First-principles data

trigonal Ag2HfTi2S6 (P-31m) / r2SCAN shifted to the HSE06 gap / ordinary index n_o at 589 nm (E ⊥ c): 2.83 / index of refraction along c at a wavelength of 589 nm: 3.44
trigonal Ba2SrBi2 (P-3m1) / DFT-HSE06 / calculated minimum vertical gap between the valence and conduction bands: 0.54 eV / calculated E_g^SOC: 0.36 eV / calculated direct band gap with SOC: 0.36 eV